First-principles data

crystal & case & theory & remark & molecular adsorption energy (negative if bound) [eV] \\
\hline
clean (100) surface of TiN & (1,3-cyclohexadiene)(p-cymene)ruthenium adsorbed on a full inhibitor layer of acetic acid (bound by AcOH → C2H3O2* + ½ H2; 5.6 per nm²), less one molecule per cell,, cell footprint 1.78 nm² & r2SCAN+rVV10 & not checked against measurements & -1.10 \\
clean (110) surface of tungsten & WF6 adsorbed on a full inhibitor layer of acetylacetone (enol) (bound by Hacac → C5H7O2* + ½ H2; 2.7 per nm²), cell footprint 1.48 nm² & r2SCAN+rVV10 & not checked against measurements; the adsorbed precursor is ionized, so this holds only at about one per cell & -0.78 \\
a-HfO2 with a surface OH coverage of 6.7 per nm² & trimethylgallium adsorbed on a full inhibitor layer of aniline (bound by aniline + OH* → C6H6N* + H2O; 4.2 per nm²), less one molecule per cell,, cell footprint 1.19 nm² & optB88-vdW//r2SCAN+rVV10 & not checked against measurements; one patch of a glass that a learned potential made & -0.80 \\
clean (111) surface of copper & (1-ethyl-1,4-cyclohexadiene)(ethylbenzene)ruthenium adsorbed on a full inhibitor layer of butanethiol (bound by BuSH → C4H9S* + ½ H2; 6.1 per nm²), less one molecule per cell,, cell footprint 1.48 nm² & r2SCAN+rVV10 & not checked against measurements & -0.68 \\
chlorine-functionalized SiO2(101) in the α-cristobalite phase with 4.9 Cl per nm² & RuO4 adsorbed, cell footprint 1.63 nm² & HSE06-D3(BJ)//r2SCAN+rVV10 & not checked against measurements & -0.43 \\